First-principles data

## FeSeS(1 0 0) slab (space group P21/c), spin polarization neglected
r2SCAN+rVV10 results
surface energy: 1.04 J/m2

## SiTe2 (silicon ditelluride) (space group Ibam), (1 1 0) facet
DFT-r2SCAN results
surface energy: 0.04 J/m2